DFT results

## Sb2Te3, antimony recoil atom, tetradymite, 6 Te neighbours, 140 atoms, 0 K, r2SCAN+rVV10 lattice, kick direction [-0.49 -0.51 1 -0.26], 24° off the nearest bond, impact parameter 1.3 Å at the Te atom 2.9 Å downstream, one simulation after a 13.1 eV kick
r²SCAN molecular dynamics results
distance between the recoiling atom and its original site 7.67 fs into the recoil: 0.35 Å
distance between the recoiling atom and its original site 10.16 fs into the recoil: 0.46 Å
distance between the recoiling atom and its original site 15.21 fs into the recoil: 0.68 Å
distance between the recoiling atom and its original site 23.13 fs into the recoil: 1.02 Å
distance between the recoiling atom and its original site 35.79 fs into the recoil: 1.44 Å
distance between the recoiling atom and its original site 52.66 fs into the recoil: 1.78 Å

## HfO2, recoiling O atom, monoclinic baddeleyite structure, axes a < b < c, β = 99°, bonded to 4 Hf, 192-atom cell at 0 K, kicked along [-0.2 -0.29 -1], 33° from pointing at a bonded neighbour, on a line that passes 0.9 Å from the O atom 2.5 Å ahead, one trajectory after a recoil of 42.8 eV
r²SCAN molecular dynamics results
distance between the recoiling atom and its original site 313.28 fs into the recoil: 2.22 Å
distance between the recoiling atom and its original site 469.72 fs into the recoil: 2.64 Å
distance between the recoiling atom and its original site 702.22 fs into the recoil: 2.47 Å

## MoS2, molybdenum recoil atom, 2H, 6-fold S-coordinated PKA, 150 atoms, T = 0 K, r2SCAN+rVV10 lattice constants, PKA direction [-1 0.52 0.48 0.11] at 36° to a bond, impact parameter 0.9 Å on the Mo atom 3.0 Å ahead, one run, E_PKA = 32.6 eV
r²SCAN molecular dynamics results
distance between the recoiling atom and its original site 767.86 fs into the recoil: 3.21 Å

## Si3N4, nitrogen recoil atom, β-Si3N4, 3-fold-axis site, 3-coordinated (Si), 182 atoms at 0 K, PKA driven about 3° off a bond line toward the neighbour on it, 3° from the nearest bond, 87° from [0001], 0.1 Å impact parameter on the Si atom 1.7 Å ahead, single MD trajectory, E_R = 51.4 eV
r²SCAN molecular dynamics results
distance between the recoiling atom and its original site 293.02 fs into the recoil: 2.55 Å
distance between the recoiling atom and its original site 439.25 fs into the recoil: 1.20 Å

## AlF3, recoiling F atom, α-AlF3 structure, bonded to 2 Al, 176-atom cell at 0 K, kicked about 3° off [10-10], 49° from pointing at a bonded neighbour, on a line that passes 0.3 Å from the F atom 5.0 Å ahead, one trajectory after a recoil of 29.7 eV
r²SCAN molecular dynamics results
distance between the recoiling atom and its original site 340.71 fs into the recoil: 4.08 Å

## ordered In0.5Ga0.5As, indium recoil atom, CuAu-ordered zinc-blende lattice, recoiling atom coordinated by 4 As, 144-atom supercell at 0 K, launched along [-0.52 -0.3 1] (24° from the nearest bonded neighbour), 1.1 Å impact parameter on the As atom 2.4 Å ahead, one trajectory, recoil energy 17.2 eV
r²SCAN molecular dynamics results
distance between the recoiling atom and its original site 7.21 fs into the recoil: 0.38 Å
distance between the recoiling atom and its original site 11.55 fs into the recoil: 0.61 Å
distance between the recoiling atom and its original site 16.17 fs into the recoil: 0.83 Å
distance between the recoiling atom and its original site 24.32 fs into the recoil: 1.15 Å
distance between the recoiling atom and its original site 33.14 fs into the recoil: 1.40 Å
distance between the recoiling atom and its original site 50.62 fs into the recoil: 1.84 Å

## BN in F-43m, nitrogen recoil atom, E_recoil = 29.7 eV, single run, T = 0 K, N = 184 atoms, CN = 4 (B), PKA direction [0.17 -1 0.01], 48° off the PKA→B bond vector, impact parameter b = 0.6 Å to N 3.6 Å ahead
r²SCAN molecular dynamics results
distance between the recoiling atom and its original site 2.78 fs into the recoil: 0.55 Å
distance between the recoiling atom and its original site 3.92 fs into the recoil: 0.75 Å
distance between the recoiling atom and its original site 5.13 fs into the recoil: 0.94 Å
distance between the recoiling atom and its original site 7.86 fs into the recoil: 1.31 Å
distance between the recoiling atom and its original site 12.18 fs into the recoil: 1.77 Å
distance between the recoiling atom and its original site 18.11 fs into the recoil: 2.14 Å

## MgO in Fm-3m, magnesium recoil atom, E_recoil = 74 eV, single run, T = 0 K, N = 184 atoms, CN = 6 (O), PKA direction [-1 -0.88 -0.23], 42° off the PKA→O bond vector, impact parameter b = 0.6 Å to Mg 2.9 Å ahead
r²SCAN molecular dynamics results
distance between the recoiling atom and its original site 33.76 fs into the recoil: 3.29 Å
distance between the recoiling atom and its original site 52.21 fs into the recoil: 3.37 Å
distance between the recoiling atom and its original site 76.34 fs into the recoil: 3.18 Å
distance between the recoiling atom and its original site 114.14 fs into the recoil: 2.75 Å
distance between the recoiling atom and its original site 173.23 fs into the recoil: 2.57 Å
distance between the recoiling atom and its original site 258.32 fs into the recoil: 2.88 Å